Computed values

DFT-HSE06 gives Y2Ge2O7 (C2/m) (-1% (001) biaxial strain) a theoretical band-gap energy of 6.0 eV.